Calculated properties

Compound	Space group	System	Method	Remark	Result
TiZrSi2	Pmn21	-	r2SCAN+D3(BJ)	-	V/N 15.9 A^3/atom
Ti2Zr2NbHfN6	Pm	vanadium dopant on a Zr site (site 1 of 2), site fraction 1/4	r2SCAN	doubtful: it includes the strain energy of another functional's geometry	substitution energy E_sub 1.38 eV
scheelite-type MoPbO4	-	(001) face, thickness t = 6.0 Å	PBE	-	electron affinity (EA) 4.11 eV
PtHfSi2	Pmc21	-	PBE	-	heat of formation -0.54 eV per atom
Ga2AsSb	P3m1	(11-20) face, thickness t = 8.3 Å	LDA	doubtful: it includes the strain energy of another functional's geometry	surface energy 0.57 J m⁻²
beta-Ag2Te	P21/c	(010) face, thickness t = 4.5 Å	PBE	-	nearest-neighbor distance averaged over all atoms 2.733 Å; film thickness (nucleus to nucleus) 3.426 Å; shortest interatomic distance 2.688 Å
Ta2Zr	I4/mmm	(100) face, thickness t = 8.4 Å	PBEsol	-	surface energy 2.28 J m⁻²
rutile RuO2	-	F dopant on an O site, site fraction 1/16	PBEsol	-	a-axis lattice constant 4.479 Å; lattice parameter c 3.105 Å; mean dopant-site bond length (CN = 3) 2.080 Å; change in cell volume per atom 0.952 %
Ti2WHfO8	Cmm2	neutral Ti vacancy defect (site 2 of 2), 24-atom simulation cell, with respect to the elemental phases	PBEsol	-	energy of formation 3.65 eV
AlCu2Ni	P3m1	(11-20) face, thickness t = 6.7 Å	PBE	-	E_vac − EF 4.48 eV
Zr3HfLa4O14	R-3m	-	revPBE	-	me* 1.09 mₑ
MoFe2B4	Immm	(001) surface, 6.3 Å film	PBEsol	-	computed energy band gap 0.00 eV
B20 MnSi	P213	(001) face, thickness t = 9.0 Å	PBE	doubtful: it includes the strain energy of another functional's geometry	surface energy 2.06 J m⁻²
Ti2ZrHfO8	Pmmm	-	rSCAN	doubtful: it includes the strain energy of another functional's geometry	energy of mixing ΔE_mix (reference states: HfTiO4 and ZrTiO4, both in space group Pmmm) 0.456 meV/atom
Sb4SeS3I4	Pm	-	r2SCAN	-	computed energy band gap 1.48 eV
2H-CuGaO2	P63/mmc	neutral Ga vacancy, 32-atom cell, from the pure elements	PBE	doubtful: it includes the strain energy of another functional's geometry	energy of formation 6.66 eV